## SbSc5Se5 (C2/m)
r2SCAN results
length of lattice vector a: 12.31 Å
cell parameter along the b axis: 5.541 Å
c: 7.798 Å
ρ_calc: 4.871 g/cm^3
mean nearest-neighbour (NN) spacing: 2.717 Å
conventional unit-cell parameter β: 108.2 deg

## FeHfMnZr (F-43m), Zr_Mn^0, supercell size: 32 atoms, reference: pure elements
PBEsol results
formation energy E_f: 1.70 eV

## (101)-oriented AlSb2Ti5 surface (I4/mcm), 6.9 Å thick film
HISS results
DOS near E_F (about ±0.2 eV): 0.460 states/eV per atom

## Cr23C6 (Fm-3m), W substituting for Cr (12-fold site), 1 in 23
HSE06 results
energy of substitution: -0.12 eV

## HfS4V (P-3m1), Sb_Hf, substituted fraction x = 1/6
r2SCAN results
remark: doubtful: it includes the strain energy of another functional's geometry
energy of substitution: 5.42 eV

## (11-20)-oriented Br3LiSn surface (R3c), 7.2 Å thick film
rev-vdW-DF2 results
E_vac − E_CBM: 3.41 eV

## (11-20)-oriented CoCu surface (R-3m), 7.4 Å thick film
TASK results
total magnetic moment per atom: 0.96 μB/atom

## RhP3 (Im-3), Sb substituting for P, 1 in 24
PBEsol results
DOS near E_F (about ±0.4 eV): 0.129 states/eV per atom

## MgY2F8 (C2/m), (110) surface, 11.0 Å film
HSE06 results
calculated band gap E_g: 8.24 eV

## CoNiInSb (Pmma), neutral B interstitial, 32-atom cell
r2SCAN results
remark: doubtful
net μ_spin per cell: 5.912 μB

## AlCu2GaSe2Te2 (C2)
AM05 results
remark: doubtful: it includes the strain energy of another functional's geometry
E_form: -0.34 eV per atom

## CaMgNbN3 (C2)
optB88-vdW results
reciprocal of the direction-averaged inverse hole effective mass: 0.593 m_e

## V2CrCo (P4/mmm)
PBEsol results
DOS near E_F (about ±0.4 eV): 1.015 states/eV per atom
spin polarization near the Fermi level: 16.63 %
largest atomic spin magnetic moment: 0.748 μB

## Ta7Cu6 (R-3m), Hf substituting for Ta (12-fold site), 1 in 28
PBEsol results
DOS near E_F (about ±0.4 eV): 0.770 states/eV per atom

## (10-10)-oriented AsTa surface (P6_3/mmc), 8.7 Å thick film
HLE17 results
work function φ: 5.28 eV

## ZrZn3 (P63/mmc), W substituting for Zr, 1 in 6
r2SCAN+SOC results
DOS near E_F (about ±0.4 eV): 0.376 states/eV per atom